Computed values

bare amorphous Al2O3, (1-ethyl-1,4-cyclohexadiene)(ethylbenzene)ruthenium adsorbed, 1.11 nm² cell, gas at 10 Pa / transition-state theory on r2SCAN+rVV10 (remark: crowded by its periodic images; includes a rearrangement of the surface; one patch of a glass that a learned potential made) / log10(equilibrium coverage) of the molecularly adsorbed species at 250 °C, as a fraction of sites and with reactions neglected 0.0
clean Ir(111) surface, HfCl4 adsorbed on a full inhibitor layer of aniline (bound by aniline → aniline*; 1.3 per nm²), less one molecule per cell,, 1.59 nm² cell, gas at 10 Pa / transition-state theory on rev-vdW-DF2//r2SCAN+rVV10 (remark: not checked against measurements; a better pose may have been missed; with estimated vibrations) / log10(equilibrium coverage) of the molecularly adsorbed species at 250 °C, as a fraction of sites and with reactions neglected 0.0
pristine TiN(100), bis(ethylcyclopentadienyl)ruthenium adsorbed on a full inhibitor layer of butanoic acid (bound by nPrCOOH → C4H7O2* + ½ H2; 5.6 per nm²), less one molecule per cell,, 1.78 nm² cell, gas at 10 Pa / transition-state theory on optB88-vdW//r2SCAN+rVV10 (remark: not checked against measurements; with estimated vibrations) / log10(equilibrium coverage) of the molecularly adsorbed species at 250 °C, as a fraction of sites and with reactions neglected -6.1
wurtzite-structure (B4) CoO(0001) with 5.7 bridging OH per nm², standing in for the native oxide of cobalt, tetrakis(dimethylamido)hafnium adsorbed on a full inhibitor layer of butylphosphonic acid (bound by BuPO3H2 → PC4H10O3* + H*; 2.8 per nm²), 1.40 nm² cell, gas at 10 Pa / transition-state theory on HSE06-D3(BJ)//r2SCAN+rVV10 (remark: not checked against measurements; with estimated vibrations) / log10(equilibrium coverage) of the molecularly adsorbed species at 250 °C, as a fraction of sites and with reactions neglected -6.4
SiO2(101) (α-cristobalite, 4.9 surface Cl/nm²), tetrakis(ethylmethylamido)hafnium adsorbed, 1.63 nm² cell, gas at 10 Pa / transition-state theory on rev-vdW-DF2//r2SCAN+rVV10 (remark: not checked against measurements) / log10(equilibrium coverage) of the molecularly adsorbed species at 250 °C, as a fraction of sites and with reactions neglected -10.1
amorphous WO3 with 4.1 OH per nm² (a model of tungsten's native oxide), H2 adsorbed on a full inhibitor layer of trimethoxy(propyl)silane (bound by Si(nPr)(OMe)3 + H* → SiC5H13O2* + CH4O; 2.0 per nm²), 1.46 nm² cell, gas at 10 Pa / transition-state theory on ωB97M-V//r2SCAN+rVV10 (remark: r2SCAN+rVV10 missed its lab check on layers' densities and losses; one patch of a glass that a learned potential made) / log10(equilibrium coverage) of the molecularly adsorbed species at 250 °C, as a fraction of sites and with reactions neglected -7.5
a-HfO2 (6.7 OH/nm²), HfCl4 adsorbed on a full inhibitor layer of FC6H4NH2 (bound by FC6H4NH2 + OH* → C6H5NF* + H2O; 3.3 per nm²), 1.19 nm² cell, gas at 10 Pa / transition-state theory on rev-vdW-DF2//r2SCAN+rVV10 (remark: not checked against measurements; it binds more strongly between the inhibitors; one patch of a glass that a learned potential made; rates may be too high at low temperature; with estimated vibrations) / log10(equilibrium coverage) of the molecularly adsorbed species at 250 °C, as a fraction of sites and with reactions neglected -8.6
θ-TaN(0001), with a full layer of NH in the places of the next N, (dimethylamino)trimethylsilane adsorbed, 0.89 nm² cell, gas at 10 Pa / transition-state theory on optB88-vdW//r2SCAN+rVV10 (remark: not checked against measurements; a structure isn't fully relaxed; its electronic state is in doubt) / log10(equilibrium coverage) of the molecularly adsorbed species at 250 °C, as a fraction of sites and with reactions neglected -6.7